Computed values

Crystal  Functional  Shortest Si-C distance to the leaving ligand in the reactant [Å]  Longest Si-C distance to the leaving ligand in the reactant [Å]  Total Wiberg-Mayer bond order to the leaving ligand  Relaxed force constant of the bond that breaks [N/m]  Bader charge on the leaving ligand in the reactant [e]  Electronic dissociation energy to unrelaxed fragments [kJ/mol]
the gas-phase reaction Si(allyl)(NMe2)3 → Si(NMe2)3 + allyl  PBE0-D3(BJ)  1.890  3.761  0.81  256  -0.72  386
gas-phase reaction Si(allyl)F3 → SiF3 + allyl  PBE0-D3(BJ)  1.841  3.729  0.85  312  -0.66  413